{"formula": "triclinic ordered Si2.25Ge0.75N4", "sg": "P1", "case": "oxygen incorporated on the nitrogen sublattice (site 3 of 16), 1 out of 16", "xc": "DFT (LDA)", "substitution energy [eV]": 0.8}